DFT results

ScNiIn [P-62m] / DFT-r2SCAN / unscreened Drude plasma frequency ħω_p: 3.76 eV / minimum principal-axis bare plasma energy ħω_p,min: 2.95 eV / first (lowest) plasmon energy: 13.13 eV / solar absorptivity of the opaque material: 44 % / T_vis of a 10 nm film: 23 % / hyperbolic spectral bandwidth Δ(ħω): 0.00 eV
SrRh6SiSb3 [No. 187] / DFT-r2SCAN / imaginary dielectric function ε_2 (interband only) at 0.5 eV: 38 / imaginary dielectric function ε_2 (interband only) at 0.75 eV: 32 / imaginary dielectric function ε_2 (interband only) at 1 eV: 20 / imaginary dielectric function ε_2 (interband only) at 1.25 eV: 24 / imaginary dielectric function ε_2 (interband only) at 1.5 eV: 26 / imaginary dielectric function ε_2 (interband only) at 2 eV: 19
Bi2AlSe4Br [No. 12] / r2SCAN+rVV10 / Br 4p PDOS per atom integrated over occupied states: 5.5 / centre of gravity of the occupied Br 4p states with respect to the top of the valence band: -1.99 eV
LaNi4Sn12 [No. 204] / DFT-r2SCAN / imaginary dielectric function ε_2 (interband only) at 3 eV: 15 / imaginary dielectric function ε_2 (interband only) at 5 eV: 5.5